With PET-OMat-S (machine-learned potential), we obtain for Hf3NbPdIn [Pm] a largest normal-mode wavenumber at the simulation cell's Brillouin-zone center of 194.9 cm⁻¹.

With MACE-MPA-0 (machine-learned potential), we obtain for AgPdP [F-43m, cubic] (remark: without LO-TO splitting) a highest Γ-point phonon frequency of 180 cm⁻¹.

With DFT-r2SCAN, we obtain for NaBC [P6_3/mmc, hexagonal] a calculated minimum direct band gap of 1.371 eV.

Calculations on In2Ga [C2/m, monoclinic] (in the In2Sn lattice) with DFT-PBEsol yield a ⟨d_NN⟩ of 3.166 Å and an average of the 12 shortest interatomic distances from the Ga site of 3.290 Å.

With DFT-r2SCAN, we obtain for BaMgIn2 [Fm-3m, cubic] a ΔE_f of -0.33 eV atom⁻¹.

Calculations on AuHg2BSe2S2 [Pmn2_1, orthorhombic] with DFT-HSE06 (remark: doubtful) yield a harmonic mean of the directional hole effective masses of 0.771 mₑ.

With DFT-r2SCAN, we obtain for Y2AgHgGa4Al2 [C222, orthorhombic] an avg. distance from Hg to its 8 NNs of 2.812 Å.

With DFT-PBEsol, we obtain for Ba2IrNiO6 [Fm-3m, cubic] ((001)-plane biaxial strain: +1%) a lowest ω_opt(Γ) (< 0 if imaginary) of 113.3 cm⁻¹.

With DFT-PBEsol, we obtain for NbRhNi4 [F-43m, cubic] a bulk modulus B of 254 GPa.

With DFT-r2SCAN, we obtain for Ti3Se2S4 [C2/m, monoclinic] (at 1 GPa) a mean density of states in a window of roughly ±0.2 eV centred on E_F of 0.130 states/eV per atom.

With DFT-r2SCAN, we obtain for ordered Rb0.5K0.5NaS [P4mm, tetragonal] a calculated energy gap of 3.00 eV.

With SOGGA, we obtain for PbVO2H [P4/mmm, tetragonal] (remark: not the ground state; doubtful) a bulk modulus B of 127 GPa.

Calculations on Cs2PbBr4 [C2/m, monoclinic] ((010)-plane biaxial strain: -2%) with DFT-r2SCAN yield a unit-cell parameter a of 13.73 Å, a unit-cell edge length b of 4.717 Å, a lattice parameter c of 9.410 Å, a mass density of 4.757 g/cm3, a ⟨d_NN⟩ of 3.201 Å and a distance from lead to the closest atom in its first coordination shell of 2.997 Å.

With optPBE-vdW, we obtain for CaAl2C2 [P-3m1, trigonal] a harmonic mean of the directional hole effective masses of 0.475 mₑ, an arithmetic mean of the Voigt and Reuss shear moduli of 108.4 GPa, a Young's modulus (Voigt–Reuss–Hill average) of 251.9 GPa, an elastic tensor component C11 of 294.2 GPa and an elastic tensor component C12 of 54.70 GPa.

With rSCAN, we obtain for fluorite-type AuIn2 a mean density of states in a window of roughly ±0.2 eV centred on E_F of 0.335 states/eV per atom and a mean Fermi velocity ⟨v_F⟩ of 12.08 10⁵ m/s.

With MACE-MPA-0 (machine-learned potential), we obtain for RhCuAg3 [Cm, monoclinic] a v_t (polycrystal) of 1.819 km s⁻¹ and an elastic-constant Debye temperature T_D of 241.5 K.

Calculations on WSiC2 [Pmc21] (on the lattice of TiSiC2) with DFT-HSE06 yield a mean density of states in a window of roughly ±0.2 eV centred on E_F of 0.247 states/eV per atom.

Calculations on KSeO2H [P2_1/m, monoclinic] with DFT-PBEsol (remark: without LO-TO splitting) yield a highest Γ-point phonon frequency of 1802 cm⁻¹.

Calculations on LuMn2Sb2 [P-3m1, trigonal] with vdW-DF2 yield a mean density of states in a window of roughly ±0.2 eV centred on E_F of 0.894 states/eV per atom and a largest on-site spin moment of 3.601 μ_B.

Calculations on Ba2SH2 [P-3m1, trigonal] (at 3 GPa) with DD-r²SCANH yield a calculated minimum direct band gap of 4.139 eV.

With DFT-r2SCAN, we obtain for CaTi2Ir2 [I4/mmm, tetragonal] a mean density of states in a window of roughly ±0.2 eV centred on E_F of 0.780 states/eV per atom, a ħω_p (directional average) of 3.412 eV, a ħω_p,ab of 3.231 eV, a free-carrier plasma energy in the c direction of 3.748 eV, a direction-averaged ρλ of 15.43 10⁻¹⁶ Ω m² and a ρ_0λ within the basal plane of 16.61 10⁻¹⁶ Ω m².

Calculations on InYSn2 [P4/mmm, tetragonal] with DFT-HSE06 yield an elastic tensor component C33 of 87.19 GPa, an elastic tensor component C44 of 29.30 GPa, a VRH Poisson's ratio of 0.334, a longitudinal wave speed c_L in a polycrystal of 3.571 km s⁻¹, a v_t (polycrystal) of 1.781 km s⁻¹ and an elastic-constant Debye temperature T_D of 202.3 K.

Calculations on kesterite CuAgZnSnS4 with DFT-r2SCAN yield a ΔE_f of -0.54 eV atom⁻¹.

With PET-MAD-S 1.6 (machine-learned potential), we obtain for LiHfRhPb [F-43m, cubic] (remark: without LO-TO splitting) a highest Γ-point phonon frequency of 347 cm⁻¹.